Simulation summary

Q: What does HSE06 give for H_i in a-In-Si-O (In:Si = 5:1) (remark: a learned potential made the glass; not checked against measurements; leaves out levels buried in the valence band; some of its traps are shallow in r2SCAN, and may ionise in a larger cell)?
A: The σ over sites of the occupied KS defect-level energy (q = -1, OH beside two trapped electrons) is 0.37 eV.